DFT results

The Mo(Ta) defect (site 1 of 3) in TiTa3Nb2C3 (P3m1) (substituted fraction x = 1/12) was studied in hybrid DFT (HSE06), where its electronic density of states near the Fermi level (within about 0.4 eV) equals 0.322 states/eV per atom.
Pt substituting for Pd in CaPd2Zn2 (P4/mbm) (1 in 12) was studied in hybrid DFT (HSE06), where its electronic density of states near the Fermi level (within about 0.4 eV) equals 0.274 states/eV per atom.
ZrNbSe3Te (Pm) was studied in revTPSS, where its electronic density of states near the Fermi level (within about 0.4 eV) equals 0.512 states/eV per atom.
InBi4Se7 (P-3m1) was studied in DFT-LDA, where its electronic density of states near the Fermi level (within about 0.4 eV) equals 0.240 states/eV per atom.